DFT results

HSE06 predicts that a neutral Mg vacancy in Mg2Pt3Pd8 in P-1 (26-atom cell) has a density of states within about 0.4 eV of the Fermi level of 0.849 states/eV per atom.
r2SCAN+SOC predicts that a neutral Rh vacancy in TaRhNi2 in Amm2 (32-atom cell) has a density of states within about 0.4 eV of the Fermi level of 0.477 states/eV per atom.
PBEsol predicts that neutral v_{K} in K2O6RuTi in Fm-3m, #225 (40-atom cell) has a density of states within about 0.4 eV of the Fermi level of 0.407 states/eV per atom.
r2SCAN gives Ca5Pd2 in C2/c, #15 a density of states within about 0.4 eV of the Fermi level of 0.564 states/eV per atom.
r2SCAN gives Sc_{In} (site 1 of 2) in super-Cmcm InSb (1 in 12) a density of states within about 0.4 eV of the Fermi level of 0.352 states/eV per atom.
HISS predicts that neutral v_{Y} (next to 3 S and 3 Se) in S2SeY3 in P-3m1, #164 (24-atom cell) has a density of states within about 0.4 eV of the Fermi level of 0.324 states/eV per atom.
HSE06 predicts that neutral v_{Al} (next to 6 Al, 2 Pt and 6 Rh) in Al6PtRh5 in Cmmm, #65 (36-atom cell) has a density of states within about 0.4 eV of the Fermi level of 0.224 states/eV per atom.
PBEsol predicts that Au substituting for Cu in MgCu2In in P63/mmc (1 in 12) has a density of states within about 0.4 eV of the Fermi level of 0.280 states/eV per atom.